First-principles data

At the PBE level, CsLuScCAs (P4₂mc, #105) (remark: doubtful: it includes the strain energy of another functional's geometry) shows a total-energy difference E − E(ordered P4mm) of -0.059 meV per atom.
According to WC, Re₃Mn₃In₂C₂ (Pmmm, #47) (remark: not the ground state; doubtful: it includes the strain energy of another functional's geometry) has a total-energy difference E − E(ordered P4mm) of -22.77 meV per atom.